Crystal  Space group  System  Theory  Remark  Result
Cd2ZnS2Te  P3m1  -  OFR2  -  calculated largest spacing between adjacent energy levels near the Fermi level 0.505 eV; calculated HOMO-LUMO energy gap ΔE_HL 0.505 eV
Pb7STe6  No. 12  neutral lead vacancy (site 3 of 4), 42-atom host supercell, chemical potentials taken from the elemental phases  PET-OMat-S (machine-learned potential)  -  E_f 1.23 eV
ordered Hf0.5Zr0.5S0.5Se1.5  No. 164  neutral zirconium antisite on the hafnium site, 48-atom supercell  DD-PBE0  -  calculated largest spacing between adjacent energy levels near the Fermi level 0.800 eV; calculated HOMO-LUMO energy gap ΔE_HL 0.800 eV
IrCoZn6  No. 25  neutral zinc vacancy (site 1 of 4), 32-atom supercell  HISS  -  N(E) within ~0.4 eV of E_F 0.282 states/eV per atom
Cs3Ag3As2  No. 166  -  PBEsol  -  second-order elastic constant C44 9.15 GPa; Poisson's ratio ν_H in the Hill approximation 0.334; aggregate compressional wave velocity V_P 2.403 km s⁻¹; transverse sound velocity v_t of the polycrystalline aggregate 1.200 km s⁻¹; Debye temperature from elastic constants 126.6 K
ordered Mg0.5Zn0.5S  No. 26  (010) surface, 6.8 Å slab  sX-LDA  -  electron affinity 3.38 eV
BaAgSi  No. 194  (11-20) surface, 10.9 Å slab  r2SCAN  -  work function Φ 3.11 eV
theta-CuGa2  -  (001) surface, 5.8 Å slab  PET-MAD-S 1.6 (machine-learned potential)  -  γ_surf 1.00 J m-2
Ru2RhCo3  P3m1  -  PBEsol  -  bulk modulus B 271 GPa
Sr2CoTaO6  Fm-3m  Ir substituting for Co, 1 in 4  PBEsol+DMFT  -  maximum PM-phase persistent d-shell moment 2.728 μ_B; maximum equal-time d-shell moment 2.776 μ_B
ScZrZn2  No. 123  (110) surface, 4.6 Å slab  r2SCAN  -  work function Φ 3.61 eV
ordered Sn0.4375Ge0.3125Si0.25  No. 1  neutral tin antisite on the germanium site (next to 1 Ge and 3 Sn), 32-atom supercell  LDA  -  calculated HOMO-LUMO energy gap ΔE_HL 0.000 eV
LaRu2GeN  No. 63  neutral ruthenium vacancy, 30-atom supercell  r2SCAN  -  mean radial displacement of the defect's first coordination shell (positive outward) 0.199 angstrom; maximum host-atom displacement 0.205 angstrom
K3H2F  No. 71  (100) surface, 9.7 Å slab  PBEsol+D3(BJ)  -  electron affinity 0.81 eV
TiW2Mn  No. 216  (110) surface, 4.3 Å slab  r2SCAN  -  N(E) within ~0.2 eV of E_F 0.919 states/eV per atom
Hf3Ni4Si4  No. 71  hafnium-site zirconium (6-fold site), 1 out of 9  HISS  -  N(E) within ~0.4 eV of E_F 0.227 states/eV per atom
GeSnO4  P21/c  -  PBEsol  -  directionally averaged hole effective mass (harmonic mean) 1.438 mₑ
Ca2Rh3AgO8  No. 160  neutral calcium vacancy (6-fold site), 56-atom supercell  HSE06  doubtful: the run may have ended in a false, metastable or unconverged electronic or spin state  calculated largest spacing between adjacent energy levels near the Fermi level 0.432 eV; calculated HOMO-LUMO energy gap ΔE_HL 0.000 eV; total magnetization of the cell 4 μ_B; maximum atom-resolved spin moment 0.553 μ_B
Sc2RuCo  No. 123  (110) surface, 11.1 Å slab  HISS  -  work function Φ 3.68 eV
ZrW2MoN2  No. 99  nitrogen-site boron (next to 1 Mo and 5 W), 25% B substitution  r2SCAN  -  N(E) within ~0.4 eV of E_F 0.592 states/eV per atom
Pt5GaBi  P4/mmm  As substituting for Bi, 1 in 4  LDA (VWN)  -  N(E) within ~0.4 eV of E_F 0.381 states/eV per atom
Ag4SbSe4  No. 12  (110) surface, 14.7 Å slab  PBEsol  -  work function Φ 5.24 eV
PbTe3  No. 129  lead-site bismuth, 1 out of 8  LAK  -  N(E) within ~0.4 eV of E_F 0.412 states/eV per atom
NbTeBr3  P2/c  -  DSH  -  calculated largest spacing between adjacent energy levels near the Fermi level 2.084 eV; calculated HOMO-LUMO energy gap ΔE_HL 2.084 eV
WPt2Ni2  No. 12  (001) surface, 8.6 Å slab  PBEsol  -  γ_surf 2.76 J m-2
RbSnBi  No. 186  tin-site aluminum, 1 out of 8  HSE06  doubtful: it includes the strain energy of another functional's geometry  substitution energy E_sub 0.70 eV
Cu4MnSe4  No. 121  (001) surface, 16.7 Å slab  r2SCAN  -  N(E) within ~0.2 eV of E_F 0.477 states/eV per atom; spin polarization P close to the Fermi level 59.82 %; maximum atom-resolved spin moment 3.857 μ_B
Sc3Ag4Ge2  No. 157  neutral silver vacancy (9-fold site), 27-atom host supercell, chemical potentials taken from the elemental phases  PET-OMat-S (machine-learned potential)  -  E_f 0.16 eV
ordered Ta0.5Nb0.5C  No. 141  (101) surface, 4.0 Å slab  PBEsol  -  work function Φ 3.37 eV
Ru3Co3Ge2Si4  No. 38  neutral ruthenium vacancy (next to 2 Co, 4 Ge, 4 Ru and 4 Si), 36-atom host supercell, chemical potentials taken from the elemental phases  PET-OMat-S (machine-learned potential)  -  E_f 0.92 eV
V2W  No. 194  -  r2SCAN  -  N(E) within ~0.4 eV of E_F 0.701 states/eV per atom
NbW3CN3  No. 8  tungsten-site molybdenum (next to 1 C and 5 N), 1 out of 9  PBEsol  -  substitution energy E_sub -0.38 eV